DFT results

r2SCAN + transition-state theory run on a-In-Sn-O (In:Sn = 5:1) containing an H_i defect, mean over samples (remark: a learned potential made the glass; the activation energy is too high, to judge by measurements on In-Ga-Zn oxides) finished: log10 D (cm²/s) at 100 °C, q = +1 = -19.3, log10 D (cm²/s) at 200 °C, q = +1 = -15.6, log10 D (cm²/s) at 300 °C, q = +1 = -13.1, log10 D (cm²/s) at 400 °C, q = +1 = -11.4
HISS + transition-state theory with r2SCAN prefactors run on interstitial H in amorphous In-Ga-Zn oxide (In:Ga:Zn = 3:1:2), 168-atom sample no. 2 (remark: a learned potential made the glass; the activation energy is too high, to judge by measurements) finished: log10 D (cm²/s) at 100 °C, q = +1 = -19.9, log10 D (cm²/s) at 200 °C, q = +1 = -16.0, log10 D (cm²/s) at 300 °C, q = +1 = -13.4, log10 D (cm²/s) at 400 °C, q = +1 = -11.5